| compound | case | method | remark | result |
|---|---|---|---|---|
| ferroelectric lithium tantalate | Mg incorporated on the Li sublattice | r²SCAN | - | nearest-neighbour Mg–O distance, charge state 0 2.00 Å; Mg dopant offset from the lattice site at q = 0 0.07 Å |
| alpha-tellurium dioxide | Mg interstitial | r²SCAN | this charge state isn't settled | nearest-neighbour Mg–O distance, charge state +2 1.93 Å; nearest-neighbour Mg–O distance, charge state -2 1.92 Å |
| hafnon (hafnium silicate) | Mg incorporated on the Hf sublattice | r²SCAN | this charge state isn't settled | nearest-neighbour Mg–O distance, charge state +1 1.87 Å; Mg dopant offset from the lattice site at q = +1 0.38 Å |
| polar orthorhombic zirconium dioxide | Mg interstitial | DD-RSH-CAM | this charge state isn't settled | nearest-neighbour Mg–O distance, charge state -2 1.92 Å |